Simulation summary

1. CoHfNiSi3 (space group R3m), ε_biax = -1% in the (0001) plane: HSE06 calculated band gap 0.00 eV
2. Mg2CdZnO4 (space group P-4m2), at 4 GPa: HSE06 calculated band gap 2.99 eV
3. AlBiGaP (space group Pmm2): HSE06 calculated band gap 0.33 eV
4. N6Nb5V (space group R32): HSE06 calculated band gap 0.00 eV